Computed values

optB88-vdW run on Ga3Au [Pm-3n] (remark: doubtful) finished: D(E) averaged from about 0.2 eV below to about 0.2 eV above EF = 0.324 states/eV per atom